Computed values

WC gives NiCo3 (P4/nmm, No. 129) a net magnetic moment of 1.36 μB per atom. MACE-MPA-0 (machine-learned potential) gives Fe4CoBi4 (I4/m, No. 87) a lowest optical phonon at the zone centre (negative if imaginary) of 46.70 cm⁻¹. PBEsol predicts that Mn2Fe3GaS8 (R-3m) has a lowest optical phonon at the zone centre (negative if imaginary) of 59.75 cm⁻¹. HSE06 predicts that hexagonal Ce2O3 (ε_biax = -1.5% in the (11-20) plane) has a net magnetic moment of 0.40 μB per atom. r2SCAN gives Rb3BiAs6Se12 (P-3) a formation energy of -0.52 eV per atom. SevenNet-0 (machine-learned potential) gives Ca2N2S (C2/c) (remark: doubtful) a lowest optical phonon at the zone centre (negative if imaginary) of 82.21 cm⁻¹. PET-OMat-S (machine-learned potential) gives Au4Ag2Li3 (C2/m, No. 12) a volume of 16.7 Å³ per atom. HSE06 predicts that Nb4Ir4Ga2BiSb (I-4, No. 82) (applied [110]–[001] shear of +6.75%) (remark: doubtful) has a mean electron effective mass of 0.29 electron masses. PBEsol predicts that NiRhPdGa (F-43m, No. 216) has a volume of 13.0 Å³ per atom. HSE06 predicts that Sc4ZrFe5 (P4/mmm) (remark: doubtful: it relaxed to a cell whose proportions differ from the given one's by over 8%) has a volume of 18.6 Å³ per atom. r2SCAN gives Li2Ba2AsBi (P-6m2) a formation energy of -1.10 eV per atom. r2SCAN gives PbSrCrSnO6 (F-43m) (remark: doubtful: the average over energy may be far from the value at the Fermi level itself, and can even change the other way) a density of states within about 0.2 eV of the Fermi level of 0.415 states/eV per atom. r2SCAN gives Mg2NiCu (Fm-3m, No. 225) a formation energy of -0.06 eV per atom. r2SCAN predicts that LuV4Cu3O12 (Im-3, No. 204) has a net magnetic moment of 0.10 μB per atom. PBE0 gives Hg2SnSiP4 (I-4, No. 82) (fixed Hg2GeSiP4 cell) a calculated smallest direct gap of 2.268 eV. evGW@r²SCAN predicts that CSe2 (Cmce) has a calculated smallest direct gap of 5.373 eV. BEEF-vdW predicts that Zr3Sb (I-4, No. 82) has a volume of 23.3 Å³ per atom. PBEsol predicts that Pb2YSbO6 (Fm-3m, No. 225) has a median energy of the optical transitions of 5.730 eV. mTASK predicts that Bi2PS2 (C2/m, No. 12) (remark: doubtful) has a mean electron effective mass of 0.27 electron masses. PET-OMat-S (machine-learned potential) gives Ti2MoRh (Fm-3m) a bulk modulus of 185 GPa. PBEsol gives BeHg3STe3 (Amm2, No. 38) a volume of 28.8 Å³ per atom. optB88-vdW predicts that Nb2CSe2 (P-3m1) has a volume of 17.7 Å³ per atom. HSE06 predicts that Mg2Co2Ge (P4/mbm) has a calculated band gap of 0.00 eV. HSE06 gives Nb3Si5C8 (P3m1) (remark: doubtful: it includes the strain energy of another functional's geometry) a formation energy of 0.03 eV per atom.